| Crystal | Space group | Case | Method | Remark | Result |
|---|---|---|---|---|---|
| ordered In0.25Ga0.75As0.75Sb0.25 | R3m | neutral point defect V(Sb), 32-atom cell | r2SCAN | - | average DOS within approximately ±0.4 eV of the Fermi level 0.117 states/eV per atom |
| MgLa3Al2 | P4/mmm | point defect Ga(Al), 1 in 8 | r2SCAN | - | average DOS within approximately ±0.4 eV of the Fermi level 0.684 states/eV per atom |
| Y2RuAgC | P4/mmm | Cu substituting for Ag, 1 in 6 | HISS | - | average DOS within approximately ±0.4 eV of the Fermi level 0.363 states/eV per atom |
| Ti3Ta2NbRu6 | P4mm | - | LAK | - | average DOS within approximately ±0.4 eV of the Fermi level 0.902 states/eV per atom |
| Hf2TaMoSi2 | Pmc21 | point defect Nb(Ta), 1 in 4 | HSE06 | - | average DOS within approximately ±0.4 eV of the Fermi level 0.210 states/eV per atom |
| B2 RuAl | Pm-3m | Be substituting for Al, 12.5% Be | r2SCAN | doubtful | average DOS within approximately ±0.4 eV of the Fermi level 0.792 states/eV per atom |
| Cs4IrS2O2 | P-1 | - | PBEsol | - | average DOS within approximately ±0.4 eV of the Fermi level 0.529 states/eV per atom; spin polarization near the Fermi level 40.60 %; largest on-site spin moment 0.411 μ_B |
| CaPtSb | Pnma | - | v2-sregTM | - | average DOS within approximately ±0.4 eV of the Fermi level 0.386 states/eV per atom |
| LiIr2AgO6 | R3 | neutral point defect V(Li), 40-atom cell | PBEsol | - | average DOS within approximately ±0.4 eV of the Fermi level 0.676 states/eV per atom |
| Mo5Ru8Co | Cm | point defect Ti(Mo) (next to 8 Mo and 4 Ru), 1 in 15 | PBEsol | - | average DOS within approximately ±0.4 eV of the Fermi level 1.010 states/eV per atom |
| Nb3V2C2N3 | P3m1 | - | SCAN+rVV10 | - | average DOS within approximately ±0.4 eV of the Fermi level 0.507 states/eV per atom |
| SnSi15 | P3m1 | - | TM | - | average DOS within approximately ±0.4 eV of the Fermi level 0.073 states/eV per atom |
| TiIrNi2Ge2 | P4mm | - | HSE06 | - | average DOS within approximately ±0.4 eV of the Fermi level 0.603 states/eV per atom |
| HfOsP | P31m | neutral point defect V(P) (next to 3 Hf and 6 Os), 27-atom cell | MS-B86bl | - | average DOS within approximately ±0.4 eV of the Fermi level 0.369 states/eV per atom |
| Cu2HgPbS3Se | Cm | - | PBEsol | - | average DOS within approximately ±0.4 eV of the Fermi level 0.373 states/eV per atom |
| La2Pt3NiIn2 | P3m1 | neutral point defect V(In) (next to 6 Pt), 32-atom cell | PBEsol | - | average DOS within approximately ±0.4 eV of the Fermi level 0.513 states/eV per atom |
| half-Heusler MgNiSb | - | - | r2SCAN | - | average DOS within approximately ±0.4 eV of the Fermi level 0.466 states/eV per atom |
| BaMgAu2Ga | I-4m2 | point defect In(Au), 1 in 10 | HSE06 | - | average DOS within approximately ±0.4 eV of the Fermi level 0.456 states/eV per atom |
| HfMn2Pt9 | P4/mmm | neutral Pt vacancy (site 2 of 4), 24-atom cell | r2SCAN | - | average DOS within approximately ±0.4 eV of the Fermi level 0.633 states/eV per atom; spin polarization near the Fermi level 17.78 %; net magnetic moment of the simulation cell (spin only) 17.43 μ_B; largest on-site spin moment 4.231 μ_B |
| ZrBi | P213 | neutral point defect Zr(i), 32-atom cell | LDA | - | average DOS within approximately ±0.4 eV of the Fermi level 0.570 states/eV per atom |
| Ti2FeIr2PdZn2 | P-4m2 | - | HSE06 | - | average DOS within approximately ±0.4 eV of the Fermi level 0.172 states/eV per atom |
| Mg3Y3PdCuAl | P3 | neutral point defect V(Mg), 27-atom cell | HSE06 | - | average DOS within approximately ±0.4 eV of the Fermi level 0.612 states/eV per atom |
| Hf3Si2 | P4/mbm | Pd substituting for Si, 6.25% Pd | BEEF-vdW | - | average DOS within approximately ±0.4 eV of the Fermi level 0.697 states/eV per atom |
| ordered Hf0.5Ti0.5NiGe2 | P4mm | point defect Ta(Hf), 1 in 4 | HSE06 | - | average DOS within approximately ±0.4 eV of the Fermi level 0.471 states/eV per atom |